DFT results

compound, symmetry, system, method, result
ordered Cd0.5Zn0.5Se, P-4m2, +1% biaxial strain in the (001) plane, MACE-MPA-0 (machine-learned potential), average volume per atom 27.0 Å^3/atom
Ba2SrTi3O9, Cmmm, -, vdW-DF-C09, electron band mass 0.56 m₀